Simulation summary

Calculations on a Si atom (in C3H9Si; bonded to 3 C, and to O of the surface) of reacted SiHMe3 (split into C3H9Si (on O) and H (on Ga)) on bare β-Ga2O3(010) (coverage 0.73 per nm²) with r²SCAN+rVV10 (remark: the surface is metastable, as it has a lower form; other products may be lower) yield a shortest Si–C bond length of 1.85 Å, a maximum bond distance r_max(Si–C) of 1.86 Å, a d(Si–O_surf) of 1.70 Å and a height along the surface normal, measured from the adsorbate-free slab's topmost heavy atom of 2.6 Å.

Calculations on a Si atom (in C6H18ClSb2Si2; bonded to 3 C and Sb; one of 2 alike) of the adsorbed product of the step O-SbCl2* + Sb(SiMe3)3 → O-SbCl(Sb(SiMe3)2)* + SiMe3Cl (earlier: SbCl3 binds at O-H and loses Cl as HCl) on α-cristobalite SiO2(101) with 4.9 Q³ silanols/nm² (adsorbed at a surface density of 0.61 × 10¹⁴ per cm²) with r²SCAN+rVV10 (remark: the product may have lower forms) yield a shortest Si–C bond length of 1.86 Å, a maximum bond distance r_max(Si–C) of 1.87 Å, a Si-Sb bond distance of 2.59 Å and a height along the surface normal, measured from the adsorbate-free slab's topmost heavy atom of 2.7 Å.